Simulation summary

Calculations on the Y-Pd-Ga compound Y3Pd3Ga8 (space group C2/m, monoclinic) with r²SCAN yield a mean Bader atomic volume of yttrium of 15.5 Å^3, a mean Bader atomic volume of palladium of 21.6 Å^3 and a mean Bader atomic volume of gallium of 17.7 Å^3. Calculations on the calcium rhodium aluminum silicide CaRhAl4Si2 (space group P4/mmm, tetragonal) with r²SCAN yield a mean Bader atomic volume of calcium of 13.8 Å^3, a mean Bader atomic volume of rhodium of 36.8 Å^3, a mean Bader atomic volume of aluminum of 8.0 Å^3 and a mean Bader atomic volume of silicon of 29.8 Å^3. With r²SCAN, we obtain for TiPtSi (space group P21/m) a mean Bader atomic volume of titanium of 10.1 Å^3, a mean Bader atomic volume of platinum of 21.1 Å^3 and a mean Bader atomic volume of silicon of 13.2 Å^3. Calculations on ScZrIrPt (space group F-43m) with r²SCAN yield a mean Bader atomic volume of scandium of 9.9 Å^3, a mean Bader atomic volume of zirconium of 12.8 Å^3, a mean Bader atomic volume of iridium of 24.7 Å^3 and a mean Bader atomic volume of platinum of 23.7 Å^3.